{"formula": "InGaSSe", "sg": "R3m", "case": "sheet, 2 layers", "xc": "r2SCAN+D4", "computed band gap [eV]": 1.7}
{"formula": "ordered Al₀.₂₅Ga₀.₇₅P", "sg": "P4̄3m", "xc": "HSE06@PBE", "computed band gap [eV]": 2.3}